{"compound": "cubic RuTi", "space_group": "Pm3̄m", "system": "substitutional potassium on the ruthenium site (K_{Ru})", "method": "r2SCAN", "remark": "not checked against measurements", "solution energy of K relative to bulk K and bulk Ru [eV]": 7.91}
{"compound": "TiN(001)/a-ZrO₂/TiN(001) (+5.2 O/nm²)", "system": "O vacancy (2.0 Å into the amorphous ZrO2 from the electrode's outer plane; nearest its centre are O at 0.4 Å, Zr at 1.9 Å and Ti at 2.0 Å) in a stack", "method": "PBEsol on r2SCAN geometries", "remark": "atoms' shifts narrowly missed their lab check; one small model of the interface; includes a wider rearrangement of the stack; atoms move off their sites; the defect has rebonded away from its first site", "initial-state O 1s BE with the defect minus that without it, for one atom 2.8 Å from the defect center [eV]": -0.02, "initial-state N 1s BE with the defect minus that without it, for one atom 2.8 Å from the defect center [eV]": 0.05, "initial-state O 1s BE with the defect minus that without it, for one atom 2.9 Å from the defect center [eV]": 0.38, "initial-state O 1s BE with the defect minus that without it, for one atom 3.1 Å from the defect center [eV]": 0.23, "initial-state N 1s BE with the defect minus that without it, for one atom 3.2 Å from the defect center [eV]": 0.09, "initial-state Ti 2p BE with the defect minus that without it, for one atom 3.2 Å from the defect center [eV]": -0.06}
{"compound": "H₂_ads → 2 H_ads on Rh(211) (preadsorbed Cp, 2.2 nm⁻²)", "system": "supercell area of 1.78 nm²", "method": "harmonic transition-state theory on r2SCAN+rVV10//rev-vdW-DF2", "remark": "the same calculation in rev-vdW-DF2 missed its lab check on clean surfaces' barriers; the layer rearranges into a higher form than its reference, and a lower one may exist; the slab's lower magnetic state isn't used", "lg(k_rev/s⁻¹) at 300 °C, site-normalised, unit coverages": 5.6, "log10 of the reactive sticking probability at 300 °C, assuming no blocking by the layer": -0.1}
{"compound": "gaseous WF5(SMe)", "system": "name: pentafluoro(methanethiolato)tungsten", "method": "G0W0@ωB97X-D3(BJ)//ωB97X-D3(BJ)", "remark": "not checked against measurements", "vertical ionization energy from occupied level 7 (counted from the HOMO, degenerate levels as one) [eV]": 15.4, "vertical ionization energy from occupied level 8 (counted from the HOMO, degenerate levels as one) [eV]": 15.5, "vertical ionization energy from occupied level 9 (counted from the HOMO, degenerate levels as one) [eV]": 15.8, "vertical ionization energy from occupied level 10 (counted from the HOMO, degenerate levels as one) [eV]": 16.3, "vertical ionization energy from occupied level 11 (counted from the HOMO, degenerate levels as one) [eV]": 16.3, "vertical ionization energy from occupied level 12 (counted from the HOMO, degenerate levels as one) [eV]": 16.5}
{"compound": "(2×1) Si₀.₅Ge₀.₅(100) with one hydrogen atom chemisorbed on each atom of the surface dimers", "system": "etch step (*Ge)(*Si)(*SiH)GeF + HF(g) + H2O(g) → (*Ge)(*SiH)GeF2 + *SiH + H2O(g) (HF breaking the Ge-Si back bond, with H2O as the proton's relay), initial Ge coordination: F 1.77, Si 2.40, Si 2.47, Ge 2.44 Å, 2.40 Å bond broken, cell area 1.22 nm²", "method": "HSE06-D3(BJ)//r2SCAN+rVV10", "remark": "not checked against measurements; one random arrangement of the alloy", "coadsorption energy E_coads of both reactant molecules (negative = bound) [eV]": -0.97, "E_rxn (non-interacting products minus non-interacting reactants) [eV]": 0.07, "ΔE_rxn from isolated reactants to adsorbed products (before desorption) [eV]": -0.34, "E_des of the gaseous product [eV]": 0.41}
{"compound": "Hf(OH)₄(H₂O)₂ + C₆H₉NO₆ = Hf(C₆H₆NO₆)(OH)(H₂O)₃ + 2 H₂O (aqueous)", "system": "ligand, in any protonation state: nitrilotriacetate", "method": "PBE0-D3(BJ)/SMD//B3LYP-D4 with 12 explicit outer waters", "remark": "not checked against measurements, and ωB97M-V/SMD's mean absolute error on binding constants is 2.5 log units; a structure keeps a stray imaginary mode", "log_10 K (25 °C)": 15.6}
{"compound": "4H-SiC (112̄0), clean", "system": "O atom (bonded to C, and to Si of the surface) of intact adsorbed acetic acid, adsorbed at an areal density of 0.93/nm²", "method": "r2SCAN on r2SCAN+rVV10 geometries", "remark": "at best metastable, as a reacted form is lower", "Bader effective charge of oxygen in the ground state [e]": -1.38, "q_Bader(O) with the core hole (hole charge included) [e]": -0.79, "gain in QTAIM electron population of the adsorbate due to the core hole (exaggerates the charge transfer)": 0.35}
{"compound": "polar Pca2₁ Hf₀.₅Zr₀.₅O₂ containing Zn on 3.12% of cation sites together with compensating O-site vacancies on 1.56% of O sites", "system": "(001) epitaxial film, 0% biaxial strain, alloy modeled by one Zr₁₆Hf₁₅ZnO₆₃ SQS, polarization reversal of 32 formula units along the lowest path found without constraints", "method": "HSE06 on r2SCAN+rVV10 geometries", "computed band gap (at the transition state) [eV]": 5.45}
{"compound": "alpha-Al2O3", "space_group": "R-3c", "system": "La on Al's site next to a vacancy of O, in its lowest form at each charge", "method": "HSE06", "remark": "the supercell may bias an open shell's anisotropy; not checked against measurements", "defect level E(+1/0) − Ev, hydrostatic strain with ΔV/V₀ = -1.5% [eV]": 4.697, "defect level E(+1/0) − Ev, hydrostatic strain with ΔV/V₀ = +1.5% [eV]": 4.679, "ε(+1/0) − E_VBM at -2% biaxial (001) strain [eV]": 4.735, "ε(+1/0) − E_VBM at +2% biaxial (001) strain [eV]": 4.468, "(+1/0) charge transition level above the VBM at -1% strain under uniaxial stress along [100], most favorable defect orientation [eV]": 4.724, "(+1/0) charge transition level above the VBM at +1% strain under uniaxial stress along [100], most favorable defect orientation [eV]": 4.669}
{"compound": "clean InP(110) surface", "system": "O atom (bonded to P of the surface) of adsorbed atomic O, adsorbed at an areal density of 0.68/nm²", "method": "PBEsol ΔSCF on r2SCAN+rVV10 geometries", "remark": "not checked against measurements", "O 1s XPS peak shift in binding energy, referenced to O with 2 bonded H neighbours in H₂O vapour [eV]": -5.74}
{"compound": "gas-phase dissociative electron attachment e⁻ + Se(NEtMe)2 → Se(NEtMe) + NEtMe⁻", "method": "PBE0-D3(BJ)//ωB97X-D3(BJ)", "remark": "not checked against measurements", "thermochemical onset at 0 K [eV]": 1.17}
{"compound": "α-SnO", "space_group": "P4/nmm", "system": "interstitial H next to interstitial H, charge +2, C1 symmetry, local vibrational mode: the 2nd highest of 6, mainly a stretch of O-H", "method": "r2SCAN", "remark": "the structure may be metastable in r2SCAN", "fraction of the mode's kinetic energy on the defect H atom that is farther from its nearest O": 0.94, "squared amplitude of the normalised mass-weighted eigenvector on one O atom at a distance of 0.99 Å from the defect H": 0.06, "angle of the vibration direction to the c-axis for the defect's hydrogen atom with the greater distance to its nearest oxygen neighbor [deg]": 42}
{"compound": "amorphous In-Ga-O with In:Ga = 1:5", "system": "O atom (bonded to 1 In and 2 Ga; 2.80 Å from the defect) at an O vacancy holding one H (charge -1; as H on metal; the missing O was bonded to 1 In and 2 Ga; nearest metals Ga at 1.7 Å, In at 1.8 Å, Ga at 2.2 Å, Ga at 3.2 Å and Ga at 3.3 Å)", "method": "r2SCAN", "remark": "such values missed their lab check; a learned potential made the glass; metals trap two of the electrons, and in HSE06 such forms are almost never as stable as charge +1", "C_Q (e²qQ/h) of ¹⁷O [MHz]": 5.10, "electric field gradient asymmetry parameter": 0.45}
{"compound": "polar Pca2_1 Hf₀.₅Zr₀.₅O₂(001) slab between the (110) faces of two molybdenum electrodes shorted together", "system": "8 cation planes thick, ordered alloy, bcc Mo strained to fit the film, abrupt single-domain model, polarization counted from cubic fluorite, with W in place of all the outermost cations and 1 O added for each outermost cation at its top interface, polarized toward the top interface", "method": "PBEsol with a finer k-mesh on r2SCAN+rVV10 geometries", "remark": "the same calculation in HSE06 missed its lab check", "n-type SBH (polarization into the interface) [eV]": 1.31}
{"compound": "CH₃OH(ads) → CH₃(ads) + OH(ads) on Cl-covered Mo(110), initial Cl coverage 5.3 atoms nm⁻²", "system": "supercell area of 1.12 nm²", "method": "harmonic transition-state theory on RPBE//rev-vdW-DF2", "remark": "the layer rearranges into a higher form than its reference, and a lower one may exist; a structure isn't fully relaxed; a lower path, on which other bonds change too, may exist", "lg(k_rev/s⁻¹) at 300 °C, site-normalised, unit coverages": -5.6}
{"compound": "reaction Pt(MeCp)(CH3)2* → Pt(MeCp)(CH3)* + CH3* on Si-terminated PtSi(011) (axes b < a < c)", "method": "optB88-vdW//rev-vdW-DF2", "remark": "the same calculation in rev-vdW-DF2 missed its lab check", "ETS − EIS, with the adsorbed reactant as initial state [eV]": 0.63}
{"compound": "additional nickel atom in the amorphous Si₄O₅N₂ matrix", "system": "charge state q = -1, lowest-energy site per supercell, averaged over supercells", "method": "r2SCAN", "remark": "this method missed its lab check; a learned potential made the glass", "distance from Ni to its nearest neighbor [Å]": 1.96}
{"compound": "intermediate 2 of the SiF₃-NHCH₃ + OH⁻ reaction in water (Si–N scission, cluster model of SiCN)", "system": "3 further explicit waters, etchant at 1 mol/L, associative path; at this point: adduct", "method": "ωB97M-V/SMD//B3LYP-D4", "Wiberg bond order between the central Si and the leaving N": 0.74, "intrinsic atomic orbital (IAO) charge on the Si center [e]": 1.95, "net atomic charge of the leaving N from IAO population analysis [e]": -0.86, "Wiberg bond index (WBI) for the new Si-O bond": 0.67}
{"compound": "monoclinic zirconium dioxide", "system": "substitutional ruthenium on the zirconium site (Ru_{Zr}), charge -3, spin 1/2, about C1 symmetry, nucleus: Ru with 4 O at 1.98 to 2.13 Å and 2 Zr at 2.68 to 2.79 Å, part of the defect and with the most spin", "method": "r2SCAN on HSE06 geometries", "remark": "this charge is never the stable one", "spin-up minus spin-down electron count in the atom's Voronoi cell [electrons]": 0.907}
{"compound": "cubic nickel", "space_group": "Fm3̄m", "system": "free-standing (110) slab, 0.73 nm thick,, conduction along [001] at 300 K, 6 atomic planes thick", "method": "r2SCAN on rescaled PBEsol geometries", "remark": "not checked against measurements", "ballistic Landauer conductance per width [G₀/nm]": 12.9, "Sharvin conductance per unit cross section GSh/A [×10¹⁵ S/m²]": 1.35, "area-normalized ballistic conductance relative to bulk": 0.803, "CRTA conductivity divided by the bulk value at identical τ": 0.786, "percentage of ballistic conductance carried by majority-spin electrons [%]": 35}
{"compound": "gas-phase dissociative ionization e⁻ + Co(vtms)(CO)2(NO) → Co(vtms)(CO)2⁺ + NO + 2 e⁻", "system": "vtms: vinyltrimethylsilane", "method": "r2SCAN-D4//ωB97X-D3(BJ)", "remark": "not checked against measurements", "thermochemical onset at 0 K [eV]": 9.21}
{"compound": "amorphous Ga-Zn-O with Ga:Zn = 2:1", "system": "Ga atom (bonded to 4 O; 2.79 Å from the defect) at interstitial H (charge +1; as a hydroxyl; nearest metals Zn at 2.4 Å, Ga at 2.4 Å, Ga at 2.6 Å, Zn at 2.6 Å and Ga at 2.8 Å)", "method": "r2SCAN", "remark": "not checked against measurements; a learned potential made the glass; includes a lasting rearrangement of the glass; without the cell's charged background, about 0.2 eV higher per unit of positive charge; with the core hole its sign may differ", "initial-state Ga 1s core-level binding energy shift relative to the Ga average in the defect-free film [eV]": 0.32, "initial-state Ga 1s core-level binding energy shift relative to the same atom in the defect-free structure [eV]": -0.02}
{"compound": "amorphous 1:3:2 indium-gallium-zinc oxide", "system": "In atom (bonded to 4 O and 1 H; to 6 O without the defect; 1.91 Å from the defect) at interstitial H (charge -1; as H on metal; nearest metals Ga at 1.8 Å, In at 1.9 Å, Ga at 3.1 Å, Ga at 3.3 Å and Ga at 3.3 Å)", "method": "r2SCAN", "remark": "not checked against measurements; a learned potential made the glass; usually not the lowest form at this charge; includes a lasting rearrangement of the glass; without the cell's charged background, about 0.2 eV higher per unit of positive charge; with the core hole its sign may differ", "initial-state In 1s core-level binding energy shift relative to the In average in the defect-free film [eV]": 0.67, "initial-state In 1s core-level binding energy shift relative to the same atom in the defect-free structure [eV]": 0.20}
{"compound": "the gas-phase ligand exchange Ru(C2H5)Cp(CO)2 + SiH2I2 → RuCpI(CO)2 + SiH2ICH2CH3", "method": "PBE0-D3(BJ)//ωB97X-D3(BJ)", "remark": "not checked against measurements", "enthalpy of reaction at 298 K [kJ/mol]": -71.3}